Within r2SCAN+rVV10, BL As2S3 (SG #2) is found to have an ideal work of separation of 0.257 J/m^2, a tangential stiffness of 8.8 GPa/nm and an interlayer distance between facing atomic planes of 2.406 Å.

the Si–Ti0.6Hf0.4O1.71N0.19 interface was studied in r2SCAN (remark: a learned potential made the glass; this method failed its lab check), where its insulator mass density ρ equals 5.921 g/cm³ and its electronic dielectric constant of the gate insulator equals 4.942.